Simulation summary

At the r²SCAN+rVV10 level, the reaction Hf(NMe2)4 → C8H23HfN4* + H* (by C-H scission; Hf(NMe2)4 = tetrakis(dimethylamido)hafnium) on bare C54-TiSi2(001) slab (A = 1.57 nm² per cell) (remark: the slab has a lower form) shows a ΔZPE‡ relative to the separated reactants of -0.06 eV.
At the r²SCAN+rVV10 level, the reaction Mo(NMe2)3* + H2 → MoH(NMe2)2* + HNMe2 (with further changes of bonds) on hydroxylated monoclinic ZrO2(-111), with 4.5 bridging OH per nm², carrying the product of O-H* + Mo(NMe2)4 → O-Mo(NMe2)3* + HNMe2 (1.33 nm² cell) (remark: the precursor's own reaction is doubtful) shows a ΔZPE‡ relative to the separated reactants of 0.16 eV.
According to r²SCAN+rVV10, the reaction C2H5O* + H2 → EtOH + H* at a full inhibitor layer of ethanol (bound by EtOH + OH* → C2H5O* + H2O; 3.4 per nm²) on amorphous MoO3 with an OH density of 4.1 nm⁻², as a model of native Mo oxide (A = 1.46 nm² per cell) (remark: one patch of a glass that a learned potential made) has a ΔZPE‡ relative to the separated reactants of 0.14 eV.
According to r²SCAN+rVV10, the reaction Ru(EtCp)* + H2 → RuH* + EtCpH on amorphous Ta2O5 with 4.7 OH per nm², carrying the product of O-H* + Ru(EtCp)(NC4H4) → O-Ru(EtCp)* + pyrrole (1.27 nm² cell) (remark: one patch of a glass that a learned potential made; the slab has a lower form) has a ΔZPE‡ relative to the separated reactants of 0.21 eV.
At the r²SCAN+rVV10 level, the reaction Ru(acac)(CO)2* + H2 → RuH(CO)2* + Hacac on amorphous Al2O3 with 7.2 OH per nm², carrying the product of O-H* + Ru(acac)2(CO)2 → O-Ru(acac)(CO)2* + Hacac (A = 2.22 nm² per cell) (remark: one patch of a glass that a learned potential made; the slab has a lower form) shows a ΔZPE‡ relative to the separated reactants of 0.11 eV.
At the r²SCAN+rVV10 level, the reaction C4H11O3Si* + H2 → Si(nBu)(OH)3 + H* at a full inhibitor layer of butyltrihydroxysilane (bound by Si(nBu)(OH)3 → SiC4H11O3* + ½ H2; 5.4 per nm²) on bare tungsten(110) (A = 1.48 nm² per cell) shows a ΔZPE‡ relative to the separated reactants of 0.11 eV.
At the r²SCAN+rVV10 level, the reaction SiCl4 → SiCl3* + Cl* on bare Si0.5Ge0.5(100), with buckled dimers (p(2×2)) (1.22 nm² cell) (remark: one random arrangement of the alloy; the saddle covers only part of the step) shows a ΔZPE‡ relative to the separated reactants of -0.01 eV.
According to r²SCAN+rVV10, the reaction Ge2H6 → GeH2(GeH3)* + H* on bare Ge(100) slab with buckled Ge–Ge dimers in p(2×2) periodicity (A = 1.28 nm² per cell) has a ΔZPE‡ relative to the separated reactants of -0.08 eV.
According to r²SCAN+rVV10, the reaction Mo(cht)(CO)3 → Mo(cht)(CO)2* + CO (Mo(cht)(CO)3 = tricarbonyl(cycloheptatriene)molybdenum) on H/O/TiN(111) with a full O layer on the next-layer N sites and an H:O ratio of 1:3, H sitting on O (A = 0.93 nm² per cell) has a ΔZPE‡ relative to the separated reactants of -0.03 eV.
At the r²SCAN+rVV10 level, the reaction C2H5O* + H2O → EtOH + OH* at a full inhibitor layer of ethanol (bound by EtOH + OH* → C2H5O* + H2O; 5.7 per nm²) on wurtzite-type CoO(0001) surface with a bridging OH coverage of 5.7 nm⁻² (model of the native oxide of Co) (A = 1.40 nm² per cell) (remark: the reference surface relaxed to a lower form) shows a ΔZPE‡ relative to the separated reactants of 0.07 eV.